Compound  System  Functional  Remark  Thermochemical threshold energy at 0 K [eV]
gas-phase ion-pair formation e⁻ + Ga(vinyl)3 → Ga(vinyl)2⁺ + C2H3⁻ + e⁻  -  PBE0-D3(BJ)//ωB97X-D3(BJ)  not checked against measurements  9.01
the gas-phase dissociative electron attachment e⁻ + CaBr2 → CaBr⁻ + Br  -  ωB97M-V//ωB97X-D3(BJ)  not checked against measurements  3.07
gas-phase electron-impact dissociative ionization e + SiF$_{3}$(O$_{2}$CH) → SiF$_{2}$(O$_{2}$CH)⁺ + F + 2e  -  CCSD(T)//ωB97X-D3(BJ)  not checked against measurements  14.08
Cl⁻ formation from gaseous MoCl$_{2}$(CO)$_{2}$ by electron-induced ion-pair dissociation, leaving MoCl(CO)$_{2}$⁺  -  ωB97M-V//ωB97X-D3(BJ)  not checked against measurements; a ground state's spin is unsure  8.19
gas-phase electron-impact dissociative ionization e + WCl$_{2}$Br$_{2}$ → WCl$_{2}$Br⁺ + Br + 2e  -  PBE0-D3(BJ)//ωB97X-D3(BJ)  not checked against measurements; a ground state's spin is unsure  11.40
dissociative ionization of gaseous ZrCl$_{3}$(NC$_{4}$H$_{8}$) into ZrCl$_{2}$(NC$_{4}$H$_{8}$) + Cl⁺ + 2 e⁻ by electron impact  ligand: pyrrolidino  B2GP-PLYP-D3(BJ)//ωB97X-D3(BJ)  not checked against measurements  17.97
the gas-phase dissociative ionization e⁻ + BMe2 → BMe + CH3⁺ + 2 e⁻  -  PBE0-D3(BJ)//ωB97X-D3(BJ)  not checked against measurements  13.44
the gas-phase dissociative electron attachment e⁻ + MoCp2(OMe)2 → MoCp(OMe)2⁻ + Cp  -  ωB97M-V//ωB97X-D3(BJ)  not checked against measurements  1.49
gas-phase dissociative electron attachment e⁻ + SiH3(OMe) → SiH2(OMe)⁻ + H  -  r²SCAN-D4//ωB97X-D3(BJ)  not checked against measurements  2.56
the gas-phase dissociative electron attachment e⁻ + BiPh → Bi + Ph⁻  -  B2GP-PLYP-D3(BJ)//ωB97X-D3(BJ)  not checked against measurements  1.29
reaction RuO$_{3}$F(g) + e⁻ → RuO$_{3}$⁻(g) + F(g)  -  ωB97M-V//ωB97X-D3(BJ)  not checked against measurements  -0.33
the gas-phase dissociative ionization e⁻ + Mg(NH2)2 → Mg(NH2) + NH2⁺ + 2 e⁻  -  ωB97M-V//ωB97X-D3(BJ)  not checked against measurements  14.78
gas-phase electron-impact dissociative ionization e + TiF$_{3}$(NH$_{2}$) → TiF$_{3}$⁺ + NH$_{2}$ + 2e  -  B2GP-PLYP-D3(BJ)//ωB97X-D3(BJ)  not checked against measurements  12.91
reaction SiHBr$_{3}$(g) + e⁻ → SiHBr$_{2}$⁻(g) + Br(g)  -  B2GP-PLYP-D3(BJ)//ωB97X-D3(BJ)  not checked against measurements  1.35
gas-phase dissociative ionization e⁻ + GeCl2(OtBu) → GeCl(OtBu)⁺ + Cl + 2 e⁻  -  B2GP-PLYP-D3(BJ)//ωB97X-D3(BJ)  not checked against measurements  11.04
ZrF$_{3}$⁻ formation through loss of neutral OH in DEA to gaseous ZrF$_{3}$(OH)  -  ωB97M-V//ωB97X-D3(BJ)  not checked against measurements  4.52
reaction GaF$_{2}$I(g) + e⁻ → GaFI⁻(g) + F(g)  -  PBE0-D3(BJ)//ωB97X-D3(BJ)  not checked against measurements  1.92
gas-phase dissociative electron attachment e⁻ + SiF(NMe2)3 → Si(NMe2)3 + F⁻  -  ωB97M-V//ωB97X-D3(BJ)  not checked against measurements  3.74
gas-phase electron-impact dissociative ionization e + AsH$_{2}$(NH$_{2}$) → AsH(NH$_{2}$)⁺ + H + 2e  -  B2GP-PLYP-D3(BJ)//ωB97X-D3(BJ)  not checked against measurements  10.14
the gas-phase ion-pair formation e⁻ + MoCl4(NEtMe) → MoCl4⁻ + NEtMe⁺ (rearranged) + e⁻  -  PBE0-D3(BJ)//ωB97X-D3(BJ)  not checked against measurements  4.34
gas-phase dissociative ionization e⁻ + Mg(iPr-amd) → Mg + iPr-amd⁺ (rearranged) + 2 e⁻  iPr-amd: N,N'-diisopropylacetamidinato  B2GP-PLYP-D3(BJ)//ωB97X-D3(BJ)  not checked against measurements  8.06
ion-pair process e⁻ + CF$_{3}$CH$_{2}$I → [CF$_{3}$]⁻ + [CH$_{2}$I]⁺ + e⁻ (gas phase)  parent molecule: 1,1,1-trifluoro-2-iodoethane  PBE0-D3(BJ)//ωB97X-D3(BJ)  not checked against measurements  10.89
the gas-phase dissociative ionization e⁻ + InMe(dmae) → InMe + dmae⁺ (rearranged) + 2 e⁻  dmae: 2-dimethylaminoethoxo  B2GP-PLYP-D3(BJ)//ωB97X-D3(BJ)  not checked against measurements  7.23
dissociative ionization of gaseous C$_{2}$F$_{3}$I into CFICF + F⁺ + 2 e⁻ by electron impact  parent molecule: trifluoroiodoethylene  PBE0-D3(BJ)//ωB97X-D3(BJ)  -  22.72
ion-pair process e⁻ + W(C$_{2}$H$_{4}$)(CO)$_{4}$ → [W(C$_{2}$H$_{4}$)(CO)$_{3}$]⁻ + [CO]⁺ + e⁻ (gas phase)  -  r²SCAN-D4//ωB97X-D3(BJ)  not checked against measurements  13.88
gas-phase electron-impact dissociative ionization e + IrBr(CO) → Ir(CO)⁺ + Br + 2e  -  B2GP-PLYP-D3(BJ)//ωB97X-D3(BJ)  not checked against measurements  11.52
gas-phase electron-impact dissociative ionization e + ZrCl$_{3}$(NCO) → ZrCl$_{3}$⁺ + NCO + 2e  -  PBE0-D3(BJ)//ωB97X-D3(BJ)  not checked against measurements  12.81
gas-phase dissociative ionization e⁻ + AlH2(NEt2) → AlH2 + NEt2⁺ (rearranged) + 2 e⁻  -  CCSD(T)//ωB97X-D3(BJ)  not checked against measurements  9.20
gas-phase dissociative ionization e⁻ + SiH3(dmp) → SiH3 + dmp⁺ (rearranged) + 2 e⁻  dmp: 3-dimethylaminopropyl  B2GP-PLYP-D3(BJ)//ωB97X-D3(BJ)  not checked against measurements  8.51
gas-phase dissociative electron attachment e⁻ + ZnEtPh → ZnPh⁻ + C2H5  -  PBE0-D3(BJ)//ωB97X-D3(BJ)  not checked against measurements  1.65
gas-phase dissociative ionization e⁻ + EtSH → CH2CH2SH + H⁺ + 2 e⁻  parent molecule: ethanethiol  CCSD(T)//ωB97X-D3(BJ)  not checked against measurements  17.87
gas-phase dissociative ionization e⁻ + Bi(NMe2)3 → Bi(NMe2)2⁺ + NMe2 + 2 e⁻  -  r²SCAN-D4//ωB97X-D3(BJ)  not checked against measurements  7.78